| formula | space group | theory | mass per unit volume [g/cm³] | energy above the convex hull of competing phases [meV/atom] | cohesive energy per atom [eV per atom] | DOS(EF) [per eV per atom] |
|---|---|---|---|---|---|---|
| Ti6Ge | P-6m2 | r2SCAN | 5.17 | 36 | 4.82 | 0.48 |